Simulation summary

formula, space group, method, result
K3YSi2O7, "P63/mmc, #194", r²SCAN, Si–O nearest-neighbor distance 1.62 Å; Y–O nearest-neighbor distance 2.25 Å; K–O nearest-neighbor distance 2.81 Å
EuH2, Pnma, r²SCAN, Eu–H nearest-neighbor distance 2.34 Å
Mn-Au-Zn compound MnAu2Zn, "Fm-3m, #225", r²SCAN, Au–Zn nearest-neighbor distance 2.75 Å; Mn–Au nearest-neighbor distance 2.75 Å
Co2Mn3O8 (cobalt manganese oxide), "Pmn21, #31", r²SCAN+U, Mn–O nearest-neighbor distance 1.85 Å; Co–O nearest-neighbor distance 1.93 Å